Calculated properties

formula & symmetry & theory & result \\
\hline
LaRh$_{5}$SnP$_{2}$ & P4/mmm & DFT (r2SCAN) & plasma frequency 3.96 eV; rms Fermi velocity 5.27 ×10⁵ m/s; resistivity times mean free path 17.2 ×10⁻¹⁶ Ω m²; lowest plasma frequency 3.31 eV; highest plasma frequency 5.02 eV; resistivity times mean free path along best axis 11.5 ×10⁻¹⁶ Ω m² \\
NiInSn & F-43m & DFT (r2SCAN) & states at the Fermi level per eV per atom of its element (Ni 3d) 0.29; states at the Fermi level per eV per atom of its element (In 5s) 0.041; states at the Fermi level per eV per atom of its element (In 5p) 0.22; states at the Fermi level per eV per atom of its element (Sn 5s) 0.050; states at the Fermi level per eV per atom of its element (Sn 5p) 0.34 \\
Hf3Ge2 & P4/mbm & DFT (r2SCAN) & states at the Fermi level per eV per atom of its element (Hf 5d) 0.86; states at the Fermi level per eV per atom of its element (Ge 4s) 0.008; states at the Fermi level per eV per atom of its element (Ge 4p) 0.12 \\
LaRh$_{2}$Zn$_{4}$ & P4$_{2}$/mnm & DFT (r2SCAN) & formation energy -0.5 eV per atom \\
TiMo & Pmmn & DFT (r2SCAN) & electrons per atom (filled shells, Ti 3d) 2.9; band centre from the Fermi level (filled shells, Ti 3d) -1.32 eV; electrons per atom (filled shells, Mo 4d) 5.3; band centre from the Fermi level (filled shells, Mo 4d) -2.13 eV \\
La$_{5}$Al$_{2}$As & I4/mcm & DFT (r2SCAN) & electrons per atom (filled shells, La 5d) 2.2; band centre from the Fermi level (filled shells, La 5d) -1.54 eV; electrons per atom (filled shells, La 4f) 0.1; band centre from the Fermi level (filled shells, La 4f) -1.09 eV; electrons per atom (filled shells, Al 3p) 2.1; band centre from the Fermi level (filled shells, Al 3p) -1.34 eV \\
Sc$_{11}$Pd$_{4}$Al$_{9}$ & Cmmm & DFT (r2SCAN) & field gradient Vzz (Pd) 13.1 ×10²¹ V/m²; field gradient's asymmetry (Pd) 0.61; quadrupole coupling size (Pd) 208 MHz; highest NQR line (Pd) 58.8 MHz \\
Sr$_{2}$Ga$_{3}$Al$_{4}$Si & P-4m2 & DFT (r2SCAN) & nearest neighbours (Ga–Al) 2.55 Å; nearest neighbours (Al–Si) 2.59 Å; nearest neighbours (Sr–Al) 3.40 Å \\
Mn2ZrF8·6H2O & C2/c & r2SCAN+U+rVV10 & quadrupole coupling size (Zr) 24.0 MHz; highest NQR line (Zr) 7.08 MHz \\
CsCdH & Cmcm & r2SCAN+rVV10 & reflectance (450 nm) 20 %; reflectance (550 nm) 34 %; reflectance (633 nm) 37 %; reflectance (650 nm) 37 % \\
inverse spinel Mg$_{2}$SnO$_{4}$ & Imma & DFT (r2SCAN) & electron density of states mass 0.33 m_e; effective density of conduction states at 300 K 4.8e+18 per cm³; distance to the next conduction band 2.38 eV; hole mass 3.1 m_e; hole density of states mass 16 m_e; effective density of valence states at 300 K 1.6e+21 per cm³ \\
BaBe(AsO$_{4}$)F & Cc & DFT (r2SCAN) & volume 13 Å³ per atom \\
ordered Ba$_{0.8}$Sr$_{0.2}$Br$_{2}$ & I4/m & r2SCAN+rVV10 & electron density of states mass 1.1 m_e; effective density of conduction states at 300 K 2.8e+19 per cm³; distance to the next conduction band 0.23 eV; hole mass 1.0 m_e; hole density of states mass 3.4 m_e; effective density of valence states at 300 K 1.6e+20 per cm³ \\
La$_{2}$NiN & Cmcm & DFT (r2SCAN) & mean Bader charge (La) 1.42 e; mean Bader charge (Ni) -1.02 e; mean Bader charge (N) -1.82 e \\
Mg$_{6}$NiMnO$_{8}$ & P4/mmm & r2SCAN+U & electron mass (in the ab plane) 2.1 m_e \\
Ag$_{2}$Sn$_{3}$Se$_{4}$ & C2/m & r2SCAN+rVV10 & bulk modulus 42 GPa \\